LDA gives a (0 0 1) slab of Ca3Zn2Si4 (space group C2/m, no. 12) (thickness t = 16.2 Å) a density of electronic states g(E) within roughly 0.2 eV on either side of the Fermi level of 0.434 states/eV per atom.